{"compound": "HgK₂Se₄Sn", "space_group": "No. 121", "system": "(001) slab, 10.4 Å film", "method": "DFT (r2SCAN)", "remark": "doubtful: the gap is so narrow that the bands may be crossed or inverted", "calculated minimum direct band gap [eV]": 0.137}
{"compound": "BaAg2Te2", "space_group": "Pnma", "system": "(010) surface, 6.9 Å film", "method": "DFT (r2SCAN)", "calculated minimum direct band gap [eV]": 1.222}
{"compound": "AlAs₃In₄Sb₂", "space_group": "No. 160", "system": "(112̄0) slab, 6.5 Å film", "method": "hybrid DFT (HSE06)", "calculated minimum direct band gap [eV]": 1.023}
{"compound": "Al₂As₃B", "space_group": "No. 44", "system": "(010) slab, 5.7 Å film", "method": "GW (G0W0@r2SCAN)", "calculated minimum direct band gap [eV]": 1.482}
{"compound": "AgZn2GaS4", "space_group": "I-42m", "system": "(100) surface, 8.2 Å film", "method": "hybrid DFT (HSE06)", "calculated minimum direct band gap [eV]": 2.605}
{"compound": "ScInSe2", "space_group": "R-3m", "system": "(11-20) surface, 3.9 Å film", "method": "DFT-PBEsol", "calculated minimum direct band gap [eV]": 1.623}
{"compound": "AlBaHSn", "system": "(112̄0) thin film, about 11 Å thick (on the ordered crystal's own axes), with Cl for the outermost H", "method": "HISS", "calculated minimum direct band gap [eV]": 1.026}
{"compound": "Ga₃In₃SeTe₅", "space_group": "No. 8", "method": "HISS", "calculated minimum direct band gap [eV]": 1.729, "orientationally averaged effective hole mass (harmonic average) [m0]": 0.434}
{"compound": "BeCdSe₂", "space_group": "No. 31", "system": "(100) slab, 5.8 Å film", "method": "WC", "calculated minimum direct band gap [eV]": 2.221}
{"compound": "AsSb₂Se₂", "space_group": "No. 12", "method": "DFT (r2SCAN)", "calculated minimum direct band gap [eV]": 0.396}
{"compound": "Sc2Se3", "space_group": "P21/m", "system": "(100) surface, 13.0 Å film", "method": "DFT (r2SCAN)", "calculated minimum direct band gap [eV]": 1.438, "expt.": "bulk Sc2Se3 (Fddd): band gap = 2.13 eV"}
{"compound": "As₄CaMg₅", "space_group": "No. 164", "method": "HISS", "calculated minimum direct band gap [eV]": 2.373, "orientationally averaged effective hole mass (harmonic average) [m0]": 0.263}